CdSe2Te4Zn5 in P3m1, No. 156 was studied in Stillinger-Weber (force field), where its volume equals 27.3 Å³ per atom. CsZnBiF6 (cesium zinc bismuth fluoride) in P312, No. 149 was studied in DFT (PBEsol), where its mean electron effective mass equals 1.05 electron masses. Within OFR2, ordered CaS0.5Se0.5 in R-3m, No. 166 (biaxial ε_∥ = +1.5%, (0001) plane) is found to have a volume of 24.3 Å³ per atom. BeZn3Te4 (beryllium zinc telluride) in P-43m, No. 215 was studied in BEEF-vdW, where its formation energy equals -0.43 eV per atom. Within HSE06 hybrid DFT, NaLiBe2As2 in P-3m1 is found to have a calculated band gap of 2.05 eV. Within DFT (PBEsol), SbNO in I212121 is found to have an elastic Debye temperature of 186.6 K. Se6TeZn7 in Imm2, No. 44 was studied in HSE06 hybrid DFT, where its volume equals 23.9 Å³ per atom. Ti5MoC3N3 in P3m1 was studied in DFT (PBEsol) (remark: without LO-TO splitting), where its highest zone-center phonon frequency equals 698 cm⁻¹. Be2AsN3 in Cmc21 was studied in HSE06 hybrid DFT, where its calculated band gap equals 5.04 eV. Within SevenNet-0 (machine-learned potential), Li2TlRhO4 (lithium thallium rhodium oxide) in P2/m, No. 10 is found to have a shear modulus (Hill average) of 27.61 GPa, a Young's modulus (Hill average) of 75.82 GPa, a Poisson's ratio (Hill average) of 0.373, a longitudinal speed of sound in a polycrystal of 4.333 km/s, a transverse speed of sound in a polycrystal of 1.949 km/s and an elastic Debye temperature of 294.3 K. Within r2SCAN+rVV10, Ca2Co3Au intermetallic in R-3m, No. 166 (biaxial ε_∥ = +1%, (10-10) plane) is found to have a net magnetic moment of 0.67 μB per atom. Within DFT-LDA, Ca2VO4 in Fd-3m is found to have a net magnetic moment of 0.14 μB per atom. Cd2ZnS2Te in Imm2 was studied in Stillinger-Weber (force field), where its shear modulus (Hill average) equals 32.85 GPa, its Young's modulus (Hill average) equals 84.26 GPa, its Poisson's ratio (Hill average) equals 0.282, its longitudinal speed of sound in a polycrystal equals 4.587 km/s, its transverse speed of sound in a polycrystal equals 2.526 km/s and its elastic Debye temperature equals 283.3 K. AlCa3Ga2La3Si3 in C2, No. 5 was studied in DFT (PBEsol), where its bulk modulus equals 56 GPa. Pb3SeTe2 in Immm, No. 71 was studied in HSE06 hybrid DFT, where its lowest optical phonon at the zone centre (negative if imaginary) equals -48.92 cm⁻¹. Si3Te4 in R-3m, No. 166 was studied in rVV10, where its volume equals 27.1 Å³ per atom.